Formula	Symmetry	Theory	net spin moment [Bohr magnetons per atom]
TiCu$_{3}$Al$_{2}$	P-3m1	r²SCAN	0.0